Q: What does GGA-PBEsol give for intermetallic W4Pt4Ag3Au (space group I4mm, no. 107)?
A: The E_form is -0.14 eV atom⁻¹.

Task: estimate the vdW-DF result for a (1 0 0)-oriented intermetallic TiTa2W2Mo4 surface (space group C2/m, no. 12) (6.4 Å film).
Answer: calculated band gap 0.00 eV

Q: What does r²SCAN give for a (0 1 0)-oriented Ga3Al2P2Sb3 surface (space group Cm, no. 8) (4.1 Å film)?
A: The EA is 3.64 eV.

Q: What does rSCAN give for ordered Mg0.2Cd0.8S (space group I-4m2, no. 119) (remark: doubtful: it includes the strain energy of another functional's geometry)?
A: The E_form is -0.96 eV atom⁻¹.

Task: estimate the HSE result for arsenic substituting for selenium (site 2 of 3) in ordered CuTe0.5Se1.5 (space group Cc, no. 9) (1 in 18).
Answer: calculated largest energy gap near the Fermi level 0.918 eV and calculated E_gap (HOMO-LUMO) 0.000 eV

Q: What does r2SCAN+SOC give for lead substituting for magnesium in intermetallic BaMgAg (space group Pnma, no. 62) (1 in 8)?
A: The near-Fermi-level density of states (DOS, window half-width ≈ 0.4 eV) is 0.600 states/eV per atom.

Q: What does LDA give for cesium magnesium bromide (Cs2MgBr4) (space group I4/mmm, no. 139)?
A: The bulk modulus is 23 GPa.

Q: What does r²SCAN give for the (10-10) face of lithium gallium lead oxide (LiGaPb2O6) (space group P-31m, no. 162) (9.3 Å film)?
A: The specific surface energy is 1.18 J/m^2.